| crystal | system | method | remark | result |
|---|---|---|---|---|
| film of orthorhombic TiSi(110) on orthorhombic Zn2SnO4(100) [spinel (110)] | - | r²SCAN+rVV10 | - | shortest distance across 1.70 Å; interface dipole -0.77 eV |
| Nb3Sn contact to SiGe(001) | - | DFT-r2SCAN | - | interface energy 0.74 J/m² |
| Zr3Ir on amorphous SiO2 | - | DFT-r2SCAN | a learned potential made the glass | effective work function 3.547 eV; work function of the parted electrode 3.257 eV; unrelaxed work of separation 3.019 J/m² |
| cubic ZrN(100)/cubic GaP(110) Schottky contact | - | r²SCAN+rVV10 with HSE06 band edges | this method failed a lab check: a barrier's change between two metals on one substrate | electron barrier 1.53 eV; hole barrier 0.68 eV |
| film of cubic BaZrO3(110) on cubic NiSi2(110) | - | r²SCAN+rVV10 | it rests on a soft mode; an idealized interface; this method failed its lab check | inverse interface capacitance with relaxed ions 1.2 m²/F; added equivalent oxide thickness with relaxed ions 0.4 Å |
| Ni2Ge contact to InGaAs2(001) | - | r²SCAN with HSE06 band edges | this method failed a lab check: a barrier's change between two contacts on one III–V crystal; this method failed a lab check: a barrier's change between two nitrides or other such compounds on Si or Ge | electron barrier 0.14 eV; hole barrier 0.38 eV |
| NiSi contact to Si(111), with interfacial Mg | - | DFT-r2SCAN | - | interface energy 1.06 J/m² |
| film of tetragonal HfSiO4(101) on 1L-WS2 | - | r²SCAN+rVV10 | an idealized interface; this method failed its lab check | inverse interface capacitance with frozen ions 8.2 m²/F; added equivalent oxide thickness with frozen ions 2.8 Å |
| film of tetragonal Dy2O2Te(101) on rhombohedral YOF(0001) | - | r²SCAN+rVV10 | - | work of separation 0.62 J/m²; shortest distance across 2.34 Å; interface dipole -0.03 eV |
| Se in place of As at the interface of In0.25Ga0.75As on GaAs(001) | 1.56×10¹⁴ per cm² | DFT-r2SCAN | - | energy relative to the main interface site (in place of As, in the interior of GaAs) 0.12 eV; energy relative to the main interface site (in place of As, in the eighth atomic layer of GaAs) 0.12 eV; energy relative to the main interface site (in place of As, in the fourth atomic layer of GaAs) 0.10 eV; energy relative to the main interface site (in place of As, in the second atomic layer of GaAs) 0.09 eV; energy relative to the main interface site (in place of As, in the first atomic layer of In0.25Ga0.75As) 0.00 eV; energy relative to the main interface site (in place of As, in the interior of In0.25Ga0.75As) -0.05 eV |
| Mo3Ga contact to InP(001) | - | DFT-r2SCAN | - | interface energy 0.84 J/m² |
| I4/mcm W5Si3(110) on P-4m2 AlInAs2(100) [zincblende (110)] | - | r²SCAN+rVV10 | this method failed a lab check: work of separation | work of separation 2.36 J/m² |
| W(110) deposited on rock salt-type TaN(001) | - | r²SCAN+rVV10 | - | contact angle 90 degrees; spacing 2.24 Å |
| MgRh on Si(111) | - | DFT-r2SCAN | - | interface energy -0.85 J/m² |
| film of orthorhombic Nb3B4(001) on monoclinic HfZrO4(001) [ferroelectric hafnia (100)] | - | r²SCAN+rVV10 | - | shortest distance across 2.02 Å; interface dipole -0.31 eV |
| YPt3 contact to GaN(10-10) | - | DFT-r2SCAN | - | interface energy 0.86 J/m² |
| film of cubic TiTc(100) on tetragonal ZnIn2Te4(100) | - | r²SCAN+rVV10 | - | shortest distance across 2.58 Å; interface dipole -1.47 eV |
| Im-3m Mo(111) on Fd-3m Pd13Te3(111) | - | r²SCAN+rVV10 | - | work of separation 4.77 J/m²; shortest distance across 2.65 Å; contact potential -0.67 eV |
| In0.75Al0.25As/In0.8125Al0.1875P on InP(001) | - | HSE06 + SOC | - | electron barrier from the first layer into the second 0.372 eV; hole barrier from the first layer into the second 0.425 eV; theoretical first layer's gap 0.878 eV; theoretical second layer's gap 1.676 eV |
| film of tetragonal LaOCl(001) on cubic Al(100) | - | r²SCAN+rVV10 | this method missed its lab check | electronic permittivity of the film along the normal 3.95 |
| Pbam PbZrO3(100) on F-43m BAs(110) | - | r²SCAN+rVV10 with HSE06 band edges | - | valence offset (film less substrate) -0.92 eV; conduction offset (film less substrate) 0.86 eV |
| InSe(0001) [P6_3/mmc]/cubic AlAs(111)A junction | - | r²SCAN+rVV10 with HSE06 band edges | - | valence offset (film less substrate) -1.10 eV; conduction offset (film less substrate) -1.96 eV |
| hexagonal Ru7B3(10-10)/monoclinic InTaO4(010) Schottky contact | - | r²SCAN+rVV10 with HSE06 band edges | this method failed a lab check: a barrier's change between two metals on one substrate | electron barrier 1.72 eV; hole barrier 3.64 eV |
| CuZn(110) deposited on MoSi2(101) | - | r²SCAN+rVV10 | - | work of separation 2.98 J/m²; work of adhesion (at most twice the metal's surface energy) 2.98 J/m²; contact angle 32 degrees; spacing 1.82 Å |
| film of cubic LaSn3(110) on tetragonal InGaP2(100) [zincblende (110)] | - | r²SCAN+rVV10 | this method failed a lab check: work of separation | work of separation 1.14 J/m² |
| hexagonal Ti2AlN(0001)/cubic HfO2(111) Schottky contact | - | r²SCAN+rVV10 with HSE06 band edges | this method failed a lab check: a barrier's change between two metals on one substrate | electron barrier 1.16 eV; hole barrier 4.27 eV |
| substitutional Sb on the Ge/Si site at the CoSi2(001)/Si0.5Ge0.5(001) interface | 1.62×10¹⁴/cm² | DFT-r2SCAN | a nearly equal site gives another shift; the contact is strongly strained; an idealized interface; this method failed its lab check | energy relative to the main interface site (in place of Ge, in the first atomic layer of Si0.5Ge0.5) 0.00 eV; energy relative to the main interface site (in place of Si, in the first atomic layer of CoSi2) 0.00 eV; energy relative to the main interface site (in place of Si, in the interior of CoSi2) 0.73 eV |
| SiO2(amorphous)/HfO2(largely crystalline) with a layer of 75% Zr–25% Na mixed oxide | - | DFT-r2SCAN | a learned potential made the glass | threshold shift -0.462 V; added thickness 2.401 Å; energy per cation from its crystalline oxide -0.113 eV |
| film of W(110) [Im-3m] on cubic BP(110) | - | r²SCAN+rVV10 | this method failed a lab check: work of separation | work of separation 3.89 J/m² |
| Pd(001) deposited on CaTiO3(100) | - | r²SCAN+rVV10 | - | spacing 1.73 Å |
| ScAl3 contact to 4H-SiC(000-1) | - | DFT-r2SCAN | - | interface energy 1.63 J/m² |
| film of monoclinic Cu2SiS3(010) on rhombohedral GeSb2Te4(0001) | - | r²SCAN+rVV10 | - | work of separation 0.25 J/m²; shortest distance across 2.72 Å; interface dipole 0.68 eV |